crystal	system	functional	remark	segregation energy from the film's middle (negative if favorable) [eV per Sr]
a free-standing (101) film of 6 cation layers cut from tetragonal (P42/nmc) ZrO2	indexed on a 3.6 × 3.6 × 5.2 Å cell, bare, doped with 1 Sr for Zr and 1 O vacancy per 45 Å² cell, dopants in the second cation layer	one-shot HSE06 on r²SCAN+rVV10 orbitals and geometries	the same calculation in r2SCAN+rVV10 missed its lab check; the doped film is only metastable with the dopants in the middle	-0.750
freestanding Hf0.5Zr0.5O2 membrane with (-111) faces and 6 cation layers, derived from the monoclinic P21/c polymorph	Hf and Zr in alternate planes, bare, doped with 1 Sr for Hf and 1 O vacancy per 44 Å² cell, dopants in the second cation layer	r²SCAN+rVV10	this method missed its lab check; includes a move of the O vacancy to the surface	-0.794